Relaxed structures from a DFT study of C on O's site in In2O3 (Ia-3)

They can include metastable forms and reference structures, such as a clean host or a free molecule. Learned potentials proposed many of the starting structures, and made any amorphous part.

A periodic cell (CIn64O95, charge +4), relaxed in HSE06:
160
Lattice="0 -10.157 -10.157 0 -10.157 10.157 -10.157 0 10.157" pbc="T T T"
In -2.191 -10.155 -7.623
In -0.035 -7.623 -7.254
O -0.962 -11.584 -6.398
O -1.438 -8.808 -6.063
In -2.559 -12.33 -5.071
In -5.065 -10.147 -5.059
In -0.004 -10.124 -5.106
In -0.016 -5.113 -5.037
O -3.633 -8.824 -4.071
O -1.463 -13.918 -4.019
O -4.069 -11.559 -3.684
O -1.317 -11.112 -3.666
O -0.989 -6.512 -3.725
In -2.275 -15.324 -2.621
In -2.822 -10.146 -2.488
In -2.201 -5.081 -2.529
In -5.084 -12.674 -2.202
In -0.001 -7.611 -2.206
O -3.652 -14.271 -1.436
O -6.408 -11.129 -1.415
O -0.976 -3.655 -1.36
O -1.243 -9.21 -1.315
O -4.077 -8.753 -1.326
O -0.725 -13.526 -1.138
O -1.485 -16.52 -1.019
O -1.415 -6.429 -0.967
O -3.621 -11.497 -0.885
In -7.617 -12.364 0
In -5.099 -10.152 0.007
In -2.532 -7.965 -0.005
In -5.039 -5.089 0.002
In -0.001 -5.074 -0.006
In -2.534 -2.863 0.001
In -0.096 -15.43 0.065
In -2.717 -13.1 0.051
O -0.812 -11.881 0.425
O -3.667 -16.584 0.965
O -6.497 -8.8 0.969
O -3.652 -6.434 0.973
O -1.423 -1.318 0.974
O -0.951 -18.834 1.313
O -4.112 -3.645 1.35
O -1.45 -14.317 1.409
O -4.174 -13.847 1.37
O -6.053 -11.578 1.351
O -8.818 -11.136 1.409
O -3.74 -9.196 1.434
O -6.421 -6.044 1.426
O -1.341 -4.094 1.412
O -1.036 -8.792 1.453
In -5.073 -7.618 2.192
In -0.197 -12.896 2.369
In -7.287 -10.161 2.526
In -2.873 -5.066 2.531
In -2.967 -15.295 2.589
In -2.324 -9.962 2.747
In -7.83 -5.272 2.746
In -5.136 -12.708 2.903
In -5.036 -2.521 2.903
O -1.066 -11.528 3.586
O -8.819 -9.178 3.64
O -1.35 -16.188 3.664
O -6.435 -14.285 3.679
O -3.767 -11.144 3.677
O -6.051 -8.741 3.716
O -4.107 -6.489 3.72
O -1.344 -6.048 3.661
O -6.395 -4.094 3.677
O -3.728 -0.953 3.676
O -4.136 -16.689 3.762
O -9.199 -13.812 3.76
O -3.691 -13.898 4.112
O -6.528 -11.499 4.122
O -3.633 -3.731 4.125
O -1.39 -8.779 4.198
O -8.773 -6.472 4.176
In -2.556 -17.443 5.099
In -5.102 -15.256 5.108
In -7.6 -13.058 5.078
In -2.594 -12.376 5.108
In -5.091 -10.161 5.071
In -7.596 -7.976 5.064
In -2.564 -7.261 5.069
In -5.068 -5.067 5.076
In -7.576 -2.855 5.09
O -1.409 -13.888 6.019
O -3.657 -8.821 6.025
O -6.506 -6.409 6.02
O -6.515 -16.587 6.081
O -8.688 -11.473 6.12
O -4.121 -11.575 6.423
O -1.353 -11.137 6.441
O -9.184 -8.728 6.396
O -0.977 -6.509 6.417
O -8.801 -4.098 6.44
O -6.03 -3.647 6.424
O -6.407 -19.35 6.508
O -3.743 -16.205 6.514
O -8.827 -14.282 6.489
O -6.073 -13.828 6.459
O -6.38 -9.152 6.461
O -3.776 -6.076 6.468
In -10.15 -12.696 7.048
In -5.068 -17.786 7.292
In -5.082 -7.614 7.256
In -7.886 -10.065 7.524
In -7.287 -15.248 7.636
In -2.876 -10.144 7.593
In -7.274 -5.073 7.593
In -10.147 -17.798 7.932
In -5.051 -12.715 7.944
O -3.735 -14.255 8.74
O -6.47 -11.116 8.682
O -1.344 -9.16 8.721
O -8.808 -6.047 8.722
O -6.052 -16.649 8.825
O -8.854 -16.192 8.784
O -4.101 -8.721 8.789
O -6.037 -6.485 8.786
O -9.177 -1.412 8.795
O -9.359 -11.873 8.965
O -8.628 -8.816 9.089
O -8.738 -18.951 9.188
O -6.51 -13.909 9.245
O -3.684 -11.489 9.175
O -6.461 -3.732 9.175
C -10.127 -12.659 9.781
In -7.595 -17.436 10.143
In -5.047 -10.11 10.135
In -7.585 -7.236 10.139
In -10.151 -20.31 10.153
In -7.41 -12.297 10.152
In -2.557 -7.972 10.152
In -5.105 -5.109 10.15
In -9.897 -9.892 10.375
O -9.26 -13.401 10.628
O -6.479 -8.802 11.094
O -8.729 -3.75 11.133
O -6.039 -11.54 11.518
O -9.2 -6.545 11.474
O -9.145 -16.54 11.581
O -3.723 -9.185 11.576
O -6.427 -6.051 11.581
In -5.088 -7.632 12.357
In -10.156 -2.538 12.355
In -7.29 -10.122 12.679
In -7.967 -5.082 12.691
In -10.136 -7.593 13.069
O -9.111 -13.906 13.767
O -8.844 -9.223 13.797
O -6.07 -8.75 13.884
O -6.484 -11.496 14.246
O -8.721 -6.434 14.26
In -7.596 -7.968 15.242
In -10.149 -5.11 15.22
In -10.137 -10.153 15.258
O -8.747 -11.509 16.181
O -9.16 -8.739 16.575
In -10.155 -12.698 17.425
In -7.947 -10.159 17.78

A periodic cell (CIn64O95, charge +5, net moment 1 μB), relaxed in HSE06:
160
Lattice="0 -10.157 -10.157 0 -10.157 10.157 -10.157 0 10.157" pbc="T T T"
In -2.283 -10.018 -7.645
O -1.395 -8.789 -6.082
In -0.004 -5.06 -5.04
In -2.76 -12.503 -4.893
In -0.137 -10.09 -4.877
O -1.442 -13.916 -4.114
O -3.637 -8.819 -4.137
O -0.973 -6.514 -3.756
O -4.184 -11.547 -3.697
O -1.426 -11.211 -3.749
In -2.213 -15.26 -2.538
In -2.903 -10.135 -2.549
In -2.215 -5.083 -2.533
In 0 -17.743 -2.198
In -5.069 -12.735 -2.19
O -1.321 -9.211 -1.486
O -3.728 -14.267 -1.417
O -0.981 -13.803 -1.355
O -6.422 -11.157 -1.438
O -4.088 -8.717 -1.375
O -0.96 -3.63 -1.301
O -1.427 -16.572 -0.984
O -3.639 -11.5 -0.986
O -1.421 -6.43 -1.012
In -7.54 -12.453 -0.093
In -5.053 -10.146 -0.096
In -0.004 -15.218 -0.037
In -2.541 -13.036 0.003
In -2.538 -7.948 -0.044
In -2.568 -2.905 0.011
O -6.448 -8.809 0.9
O -3.661 -6.425 0.934
O -3.659 -16.564 0.983
O -1.429 -11.483 1.044
O -1.317 -1.361 1.225
O -0.997 -18.876 1.321
O -4.121 -13.798 1.341
O -6.1 -11.637 1.284
O -0.987 -8.716 1.3
O -1.349 -14.268 1.396
O -3.79 -9.189 1.397
O -6.437 -6.055 1.409
O -1.392 -4.207 1.363
O -4.107 -3.68 1.355
In -0.066 -2.807 2.139
In -5.064 -7.56 2.153
O -8.951 -11.149 2.358
In -2.912 -15.204 2.535
In -6.857 -10.12 2.49
In -2.25 -10.095 2.473
In -2.91 -5.14 2.533
In -0.134 -17.593 2.809
In -5.059 -12.736 2.9
In -5.093 -2.567 2.865
C -9.372 -10.337 3.238
O -8.755 -9.205 3.23
O -1.353 -6.108 3.643
O -4.129 -16.634 3.732
O -1.383 -16.137 3.682
O -6.491 -14.224 3.664
O -3.634 -11.147 3.677
O -4.115 -6.522 3.729
O -6.478 -4.109 3.668
O -3.503 -1.045 3.714
O -9.321 -13.78 3.773
O -6.045 -8.668 3.766
O -0.82 -11.788 3.865
O -3.687 -13.893 4.132
O -6.405 -11.468 4.109
O -1.413 -8.921 4.08
O -8.77 -6.474 4.075
O -3.71 -3.777 4.093
In -5.077 -20.283 5.081
In -2.577 -17.389 5.085
In -5.113 -15.229 5.087
In -7.628 -13.012 5.084
In -5.03 -10.15 5.131
In -7.56 -7.878 5.123
In -2.537 -7.305 5.067
In -5.1 -5.104 5.069
In -0.012 -5.132 5.089
In -7.598 -2.849 5.119
In -2.578 -12.407 5.171
O -6.515 -16.564 6.04
O -8.763 -11.478 6.047
O -1.424 -13.902 6.104
O -3.639 -8.821 6.058
O -6.49 -6.394 6.066
O -9.156 -8.701 6.317
O -6.067 -13.788 6.415
O -0.987 -6.524 6.407
O -6.032 -3.661 6.413
O -6.409 -19.323 6.516
O -3.752 -16.197 6.503
O -8.823 -14.269 6.469
O -4.106 -11.581 6.463
O -1.329 -11.137 6.526
O -6.418 -9.168 6.492
O -3.738 -6.061 6.483
O -8.809 -4.092 6.51
In -5.087 -17.749 7.264
In -10.133 -12.741 7.279
In -5.057 -7.608 7.289
In -7.279 -15.226 7.606
In -7.928 -10.169 7.618
In -2.893 -10.168 7.631
In -7.268 -5.089 7.606
In -10.15 -7.61 7.933
In -5.084 -12.709 7.979
O -8.82 -16.204 8.723
O -3.738 -14.255 8.737
O -6.4 -11.132 8.735
O -1.379 -9.156 8.714
O -8.808 -6.056 8.711
O -6.064 -16.655 8.807
O -9.186 -11.579 8.799
O -4.121 -8.748 8.812
O -6.045 -6.512 8.812
O -9.195 -1.411 9.033
O -8.737 -8.809 9.121
O -8.768 -18.987 9.247
O -6.506 -13.892 9.183
O -6.472 -3.791 9.155
O -3.604 -11.483 9.25
In -7.627 -17.41 10.14
In -5.092 -15.235 10.135
In -10.147 -10.149 10.133
In -0.132 -10.105 10.085
In -2.602 -7.908 10.108
In -7.611 -7.285 10.135
In -10.151 -5.128 10.1
In -5.061 -5.105 10.149
In -7.602 -12.346 10.15
In -5.102 -10.148 10.158
O -8.715 -13.902 11.125
O -6.524 -8.811 11.133
O -8.715 -3.683 11.128
O -9.204 -16.621 11.479
O -6.04 -11.572 11.514
O -9.183 -6.479 11.484
O -8.812 -11.121 11.554
O -3.779 -9.145 11.567
O -6.425 -6.036 11.567
In -10.127 -12.725 12.25
In -5.118 -7.588 12.36
In -7.957 -15.233 12.681
In -7.277 -10.159 12.698
In -7.949 -5.112 12.703
In -10.143 -7.644 13.017
O -8.815 -9.208 13.848
O -9.246 -13.731 13.935
O -6.042 -8.748 13.892
O -8.739 -6.426 14.243
O -6.428 -11.505 14.273
In -7.608 -7.954 15.237
In -10.126 -10.126 15.324
O -8.716 -11.489 16.326
O -9.161 -8.713 16.621
In -10.151 -12.695 17.481
In -7.933 -10.109 17.821

A periodic cell (CIn64O95, charge +3, net moment 1 μB), relaxed in HSE06:
160
Lattice="0 -10.157 -10.157 0 -10.157 10.157 -10.157 0 10.157" pbc="T T T"
In -2.187 -10.141 -7.637
In -0.023 -7.612 -7.254
O -0.947 -11.568 -6.407
O -1.441 -8.788 -6.072
In -2.581 -12.315 -5.117
In -0.005 -10.075 -5.121
O -1.492 -13.926 -4.111
O -3.656 -8.809 -4.097
O -4.095 -11.571 -3.727
O -1.345 -11.059 -3.724
O -0.99 -6.512 -3.747
In -0.036 -12.65 -3.307
In -2.272 -15.284 -2.599
In -2.9 -10.146 -2.534
In -2.201 -5.082 -2.538
In -5.09 -12.689 -2.201
In -0.034 -7.638 -2.211
O -3.645 -14.236 -1.386
O -0.951 -13.374 -1.412
O -6.43 -11.136 -1.421
O -1.324 -9.242 -1.394
O -4.11 -8.728 -1.341
O -0.969 -3.678 -1.349
O -1.449 -16.48 -0.998
O -3.69 -11.479 -0.96
O -1.423 -6.448 -0.982
In -7.619 -12.365 -0.002
In -5.113 -10.142 -0.003
In -2.569 -7.953 -0.009
In -5.038 -5.094 0.01
In -0.002 -5.096 -0.003
In -2.532 -2.868 0.001
In -0.06 -15.433 0.133
In -2.715 -12.964 0.129
In -0.049 -10.072 0.133
O -3.644 -16.556 0.97
O -1.436 -11.475 0.994
O -6.503 -8.807 0.979
O -3.648 -6.42 0.98
O -1.426 -1.314 0.967
O -0.942 -18.831 1.318
O -6.053 -11.581 1.349
O -4.106 -3.646 1.345
O -1.358 -14.23 1.397
O -4.162 -13.837 1.387
O -8.818 -11.131 1.416
O -3.744 -9.186 1.417
O -1.007 -8.708 1.382
O -6.407 -6.055 1.436
O -1.337 -4.097 1.414
In -5.058 -7.63 2.205
In -0.13 -12.663 2.283
In -7.281 -10.164 2.531
In -2.869 -5.072 2.533
In -2.921 -15.24 2.573
In -2.25 -10.108 2.597
In -7.823 -5.251 2.742
In -5.115 -12.694 2.913
In -5.028 -2.531 2.907
O -1.339 -16.178 3.638
O -8.808 -9.16 3.649
O -1.341 -6.061 3.649
O -4.117 -16.657 3.748
O -6.428 -14.281 3.677
O -3.751 -11.14 3.662
O -6.048 -8.741 3.727
O -4.102 -6.49 3.733
O -6.385 -4.092 3.691
O -3.728 -0.937 3.652
O -9.193 -13.807 3.754
O -1.014 -11.564 3.778
O -3.68 -13.89 4.13
O -6.52 -11.494 4.129
O -1.409 -8.813 4.119
O -3.638 -3.731 4.107
O -8.765 -6.451 4.18
In -5.075 -20.296 5.088
In -2.562 -17.422 5.085
In -5.093 -15.245 5.103
In -0.028 -15.234 5.081
In -7.587 -13.06 5.068
In -2.57 -12.36 5.117
In -5.058 -10.15 5.061
In -0.006 -10.153 5.101
In -7.582 -7.962 5.071
In -2.547 -7.289 5.053
In -5.057 -5.068 5.089
In -7.593 -2.864 5.085
O -1.412 -13.892 6.041
O -3.644 -8.814 6.044
O -6.495 -6.411 6.032
O -6.526 -16.573 6.067
O -8.673 -11.438 6.112
O -4.122 -11.568 6.427
O -9.162 -8.714 6.423
O -0.986 -6.498 6.421
O -8.808 -4.111 6.436
O -6.039 -3.658 6.43
O -6.421 -19.343 6.501
O -3.749 -16.199 6.511
O -8.847 -14.276 6.462
O -6.086 -13.822 6.482
O -1.348 -11.13 6.519
O -6.367 -9.154 6.477
O -3.76 -6.066 6.483
In -5.087 -17.769 7.276
In 0 -12.697 7.278
In -5.066 -7.605 7.266
In -7.866 -10.056 7.549
In -7.302 -15.244 7.633
In -2.87 -10.139 7.615
In -7.284 -5.094 7.602
In -10.141 -17.783 7.93
In -5.052 -12.703 7.95
O -3.743 -14.249 8.735
O -6.482 -11.129 8.724
O -1.342 -9.128 8.737
O -8.812 -6.133 8.717
O -6.047 -16.636 8.818
O -8.833 -16.217 8.77
O -4.094 -8.71 8.806
O -6.055 -6.516 8.806
O -9.188 -1.418 8.808
O -9.165 -12.507 8.961
O -8.73 -18.96 9.175
O -3.687 -11.485 9.184
O -8.743 -9.008 9.197
O -6.481 -3.753 9.176
O -6.539 -13.934 9.307
C -9.977 -13.395 9.363
In -10.146 -20.303 10.149
In -7.576 -17.447 10.134
In -5.09 -5.102 10.148
In -7.349 -12.309 10.239
In -5.03 -10.093 10.153
In -2.54 -7.937 10.157
In -7.619 -7.297 10.154
O -6.522 -8.834 11.116
O -8.732 -3.753 11.124
O -5.951 -11.5 11.549
O -8.796 -11.363 11.479
O -9.183 -6.529 11.476
O -9.11 -16.576 11.581
O -3.722 -9.145 11.582
O -6.42 -6.067 11.574
In -10.152 -2.537 12.348
In -5.083 -7.606 12.363
In -7.254 -10.154 12.721
In -7.956 -5.083 12.681
In -10.143 -7.614 13.046
O -9.12 -13.865 13.681
O -8.833 -9.24 13.76
O -6.056 -8.73 13.893
O -8.724 -6.445 14.242
O -6.481 -11.503 14.259
In -7.608 -7.968 15.231
In -10.153 -5.131 15.197
O -8.742 -11.51 16.19
O -9.176 -8.734 16.554
In -7.957 -10.166 17.77

A periodic cell (CIn64O95, charge +2), relaxed in HSE06:
160
Lattice="0 -10.157 -10.157 0 -10.157 10.157 -10.157 0 10.157" pbc="T T T"
In -2.202 -10.153 -7.633
In -0.016 -7.631 -7.273
O -0.977 -11.565 -6.425
O -1.435 -8.808 -6.054
In -2.522 -12.339 -5.082
In 0.001 -10.149 -5.076
In -0.015 -5.095 -5.069
In -5.038 -10.141 -5.009
O -1.43 -13.901 -4.148
O -3.637 -8.804 -4.083
O -4.097 -11.59 -3.72
O -1.354 -11.114 -3.668
O -0.975 -6.493 -3.731
In -0.05 -12.701 -2.947
In -2.219 -15.239 -2.566
In -2.892 -10.165 -2.532
In -2.205 -5.061 -2.53
In -0.019 -17.805 -2.206
In -5.088 -12.705 -2.184
O -1.364 -9.153 -1.46
O -3.775 -14.282 -1.435
O -1.059 -13.8 -1.406
O -6.408 -11.14 -1.418
O -0.982 -3.651 -1.352
O -4.101 -8.748 -1.33
O -1.424 -16.581 -0.981
O -1.426 -6.417 -0.966
O -3.634 -11.496 -0.946
In -0.026 -15.286 -0.06
In -0.083 -10.141 -0.119
In -2.559 -13.06 -0.032
In -7.622 -12.36 0.005
In -5.08 -10.158 0.007
In -2.55 -7.942 -0.005
In -0.015 -5.066 0.002
In -2.557 -2.854 0.002
O -3.65 -16.579 0.961
O -1.291 -11.526 0.977
O -6.486 -8.804 0.979
O -3.663 -6.403 0.975
O -1.42 -1.336 0.973
O -0.981 -18.881 1.338
O -4.102 -13.815 1.332
O -6.049 -11.574 1.339
O -0.934 -8.779 1.326
O -1.362 -14.297 1.396
O -8.813 -11.132 1.419
O -3.709 -9.175 1.417
O -6.421 -6.033 1.413
O -1.379 -4.091 1.414
O -4.176 -3.596 1.366
In -5.069 -7.626 2.2
In -0.004 -2.536 2.2
In -0.191 -12.794 2.295
In -2.901 -15.242 2.541
In -7.278 -10.159 2.54
In -2.889 -5.076 2.538
In -2.194 -10.134 2.551
In -7.891 -5.249 2.67
In -5.081 -12.691 2.873
In -0.009 -7.594 2.876
In -5.021 -2.581 3.002
O -1.326 -16.19 3.649
O -6.412 -14.263 3.645
O -3.725 -11.123 3.647
O -1.35 -6.055 3.643
O -4.079 -16.636 3.737
O -9.186 -13.809 3.737
O -8.821 -9.187 3.662
O -6.054 -8.732 3.733
O -4.115 -6.491 3.732
O -6.42 -4.105 3.691
O -3.744 -0.962 3.655
O -0.98 -11.576 3.759
O -3.644 -13.876 4.093
O -6.498 -11.496 4.105
O -1.409 -8.813 4.096
O -3.636 -3.755 4.143
O -8.749 -6.463 4.167
In -2.532 -17.42 5.085
In -5.055 -15.208 5.073
In -7.614 -13.037 5.076
In -2.57 -12.346 5.107
In -5.079 -10.157 5.074
In -0.016 -10.142 5.109
In -7.617 -8.006 5.11
In -2.542 -7.278 5.071
In -5.07 -5.095 5.112
In -0.005 -5.08 5.069
In -7.599 -2.869 5.086
O -6.455 -16.577 6.04
O -1.411 -13.886 6.031
O -3.655 -8.817 6.034
O -6.513 -6.42 6.046
O -8.742 -11.508 6.068
O -6.043 -13.804 6.396
O -4.106 -11.572 6.428
O -0.983 -6.509 6.411
O -8.811 -4.105 6.439
O -6.053 -3.654 6.424
O -6.425 -19.335 6.523
O -3.727 -16.193 6.504
O -8.82 -14.271 6.507
O -1.342 -11.127 6.503
O -6.42 -9.188 6.497
O -9.182 -8.761 6.458
O -3.742 -6.062 6.497
In -5.049 -17.774 7.289
In -0.002 -12.699 7.267
In -5.091 -7.613 7.254
In -7.261 -15.306 7.543
In -7.936 -10.197 7.647
In -2.885 -10.152 7.61
In -7.286 -5.085 7.614
In -5.123 -12.663 7.969
In -10.151 -7.599 7.95
O -8.794 -16.301 8.673
O -6.368 -11.08 8.7
O -1.347 -9.195 8.738
O -8.826 -6.054 8.731
O -6.028 -16.69 8.823
O -3.748 -14.232 8.754
O -9.254 -11.616 8.827
O -4.081 -8.678 8.783
O -6.075 -6.525 8.818
O -9.178 -1.439 8.798
O -6.51 -13.984 9.085
O -8.738 -19.006 9.202
O -3.677 -11.464 9.209
O -8.743 -8.853 9.229
O -6.526 -3.749 9.183
In -8.283 -13.258 9.859
In -5.112 -10.055 10.031
In -7.608 -17.456 10.13
In -5.067 -15.24 10.139
In -5.097 -5.085 10.147
In -2.532 -7.964 10.153
In -7.634 -7.272 10.169
In -10.156 -0.015 10.155
O -8.753 -3.739 11.13
O -6.502 -8.828 11.184
C -7.459 -11.926 11.305
O -9.16 -16.612 11.526
O -9.191 -6.494 11.502
O -6.278 -11.547 11.595
O -3.778 -9.214 11.551
O -6.423 -6.061 11.579
O -8.428 -11.322 11.901
In -5.037 -7.579 12.347
In -7.958 -5.067 12.698
In -7.16 -9.908 12.938
O -9.13 -13.873 13.725
O -8.828 -9.14 13.854
O -5.963 -8.606 14.007
O -6.435 -11.477 14.287
O -8.735 -6.411 14.274
In -7.645 -7.905 15.321
O -8.733 -11.502 16.175
O -9.187 -8.752 16.594
In -7.953 -10.173 17.791
